First-principles data

WC run on OsAgS3 in R3c finished: N(E) within ~0.2 eV of EF = 0.667 states/eV per atom